Crystal, Case, Method, Remark, Result
the reaction Al(CH3)2Cl* → Al(CH3)2* + Cl* on Al-terminated θ-CuAl2(001) precovered with 21.9 Cu per nm², 1.46 nm² cell, optB88-vdW//rev-vdW-DF2, "the same calculation in rev-vdW-DF2 missed its lab check on clean surfaces' barriers; the layer has a lower arrangement that the search missed; the barrier may be too high, as the path starts above the reactants' lowest state; the surface itself rearranges; counts from the reactant's rearranged layer; the top may be too high, as its layer is in a higher form than the reactant's; the layer is metastable", "saddle-point energy with respect to the gaseous reactant -0.67 eV; transition-state destabilization relative to the clean surface, both energies referenced to the gas (positive = less stable) 0.30 eV"
bond cleavage in SiH₄* giving SiH₃* + H* on Si-terminated C54-TiSi₂(111) after preadsorption of 10.3 Cl atoms nm⁻², simulation cell of 1.36 nm² in the surface plane, rev-vdW-DF2, "this method missed its lab check on clean surfaces' barriers; the layer has a lower arrangement that the search missed; the surface itself rearranges; counts from the reactant's rearranged layer; the top may be too high, as its layer is in a higher form than the reactant's; may include a further rebuilding of the surface", saddle-point energy with respect to the gaseous reactant 0.79 eV
the reaction Si3H8* → SiH3SiH2* + SiH3* on Si-terminated Mo5Si3(110), -, rev-vdW-DF2, "this method missed its lab check; it probably has a faster way to split; only an estimate, as no saddle converged; a reactant or product has no intact minimum", saddle-point energy with respect to the gaseous reactant -1.01 eV
reaction Mo(PhEt)2* → Mo(cyclo[C(CHCH3)CHCHCHCHCH])(PhEt)* + H* on Mo(110) precovered with 4.6 O per nm², "1.75 nm² cell, PhEt: ethylbenzene", rev-vdW-DF2, this method missed its lab check on clean surfaces' barriers; any barrier to entering the layer is left out, saddle-point energy with respect to the gaseous reactant -1.61 eV
reaction Ru(EtCp)(dmpd)* → Ru(EtCp)* + dmpd* on Ru(0001) precovered with 0.6 dmpd per nm², "1.59 nm² cell, dmpd: 2,4-dimethylpentadienyl", RPBE//rev-vdW-DF2, "the path may rise further; any barrier to entering the layer is left out; only an estimate, as no saddle converged; further bonds break past the saddle", saddle-point energy with respect to the gaseous reactant 2.27 eV
elementary step RhCl(PF₃)₂* → RhCl(PF₃)* + PF₃* on Rh(111) at an Cl precoverage of 6.4 nm⁻², simulation cell of 1.57 nm² in the surface plane, rev-vdW-DF2, this method missed its lab check on clean surfaces' barriers; the saddle has no imaginary mode on a rigid slab; any barrier to entering the layer is left out; the saddle is mainly another motion than the bond's breaking, saddle-point energy with respect to the gaseous reactant -0.62 eV
N-N bond scission in adsorbed N₂ to give 2 N* on Ir(211) precovered by 11.0 F nm⁻², simulation cell of 1.09 nm² in the surface plane, rev-vdW-DF2, "this method missed its lab check on clean surfaces' barriers; the barrier may be too high, as the path starts above the reactants' lowest state; the layer rearranges into a higher form than its reference, and a lower one may exist", "saddle-point energy with respect to the gaseous reactant 1.95 eV; transition-state destabilization relative to the clean surface, both energies referenced to the gas (positive = less stable) 1.43 eV"
"*Al(CH₃)₃ → *Al(CH₃)₂ + *CH₃ on NiAl(110) (Al/Ni-terminated, Ni precoverage 22.4 nm⁻²)", simulation cell of 0.94 nm² in the surface plane, r2SCAN+rVV10//rev-vdW-DF2, the same calculation in rev-vdW-DF2 missed its lab check on clean surfaces' barriers; the surface itself rearranges; may include the slab's own magnetism, "saddle-point energy with respect to the gaseous reactant -2.47 eV; transition-state destabilization relative to the clean surface, both energies referenced to the gas (positive = less stable) -1.45 eV"
the reaction RuCp2* → Ru(cyclo[CCHCHCHCH])(Cp)* + H* on Al-terminated RuAl(100) precovered with 5.0 C2H5 per nm², 1.61 nm² cell, RPBE//rev-vdW-DF2, -, "saddle-point energy with respect to the gaseous reactant 3.78 eV; transition-state destabilization relative to the clean surface, both energies referenced to the gas (positive = less stable) 2.34 eV"
"H atom transfer from adsorbed HCN to the Si-terminated (112) surface of tetragonal WSi₂, leaving CN*", -, optB88-vdW//rev-vdW-DF2, the same calculation in rev-vdW-DF2 missed its lab check, saddle-point energy with respect to the gaseous reactant -0.19 eV
the reaction Si2Cl6* → SiCl2SiCl3* + Cl* on Si-terminated tetragonal MoSi2(112) precovered with 9.7 O per nm², 1.24 nm² cell, rev-vdW-DF2, "this method missed its lab check on clean surfaces' barriers; the layer has a lower arrangement that the search missed; the surface itself rearranges; counts from the reactant's rearranged layer; the search may have missed a lower arrangement of the layer; may include a further rebuilding of the surface; the barrier may be too low, as DFT didn't follow the whole path", saddle-point energy with respect to the gaseous reactant 0.42 eV
decomposition of adsorbed AlBr to Al and Br adatoms over aluminum-terminated Al₃Ta(110), -, rev-vdW-DF2, this method missed its lab check; the saddle is mainly another motion than the bond's breaking, saddle-point energy with respect to the gaseous reactant -1.42 eV
reaction AlH2(Cp)* → AlH(Cp)* + H* on Al/Ir-terminated IrAl(110), -, rev-vdW-DF2, this method missed its lab check; the saddle has no imaginary mode on a rigid slab, saddle-point energy with respect to the gaseous reactant -3.81 eV
SiI₃N(C(CH₃)(NCH₃))(CH₃)* → SiI₂N(C(CH₃)(NCH₃))(CH₃)* + I* on the Ru/Si-terminated (110) surface of CsCl-type RuSi, -, RPBE//rev-vdW-DF2, -, saddle-point energy with respect to the gaseous reactant 1.18 eV
SiBrCl₃(a) → SiBrCl₂(a) + Cl(a) on the Si-terminated (110) face of Mo₃Si, -, optB88-vdW//rev-vdW-DF2, the same calculation in rev-vdW-DF2 missed its lab check; DFT didn't follow the whole path, saddle-point energy with respect to the gaseous reactant -0.38 eV
reaction SiH3Cl* → SiH3* + Cl* on Si-terminated NiSi2(111) precovered with 3.3 (EtCp) per nm², simulation cell of 1.54 nm² in the surface plane, RPBE//rev-vdW-DF2, "the layer has a lower arrangement that the search missed; the barrier may be too high, as the path starts above the reactants' lowest state; the surface itself rearranges; the search may have missed a lower arrangement of the layer", saddle-point energy with respect to the gaseous reactant 2.04 eV